{"formula": "exposed (101) plane of monoclinic Hf0.5Zr0.5O2 (P21/c)", "case": "Δμ(H2O) of -1.0 eV w.r.t. an isolated water molecule at 0 K, minimum-energy termination located", "xc": "r²SCAN+rVV10", "remark": "not checked against measurements", "adsorbed water coverage [H2O per nm²]": 4.9}